Simulation summary

We ran r2SCAN on V_O near the a-La2O3/a-SiO2 interface (6.0 Å into the amorphous SiO2 from interface 1) (remark: one site in one model; one charge is only metastable; the same calculation in HSE06 missed its lab check) and found that its thermodynamic charge-state transition energy (+2/+1) measured from the valence band top of amorphous La2O3 is -0.11 eV, its thermodynamic charge-state transition energy (+2/0) measured from the valence band top of amorphous La2O3 is -0.38 eV, its thermodynamic charge-state transition energy (+1/0) measured from the valence band top of amorphous La2O3 is -0.64 eV, its thermodynamic charge-state transition energy (0/-1) measured from the valence band top of amorphous La2O3 is 5.34 eV and its thermodynamic charge-state transition energy (0/-2) measured from the valence band top of amorphous La2O3 is 4.48 eV.

We ran HISS on V_O near the a-La2O3/a-HfO2 interface (0.5 Å into the amorphous La2O3 from interface 1, at a site bonded to 1 Hf + 3 La) (remark: one site in one model; a lower structure may be missing; the same calculation in HSE06 missed its lab check) and found that its thermodynamic charge-state transition energy (+2/+1) measured from the valence band top of amorphous La2O3 is 3.81 eV.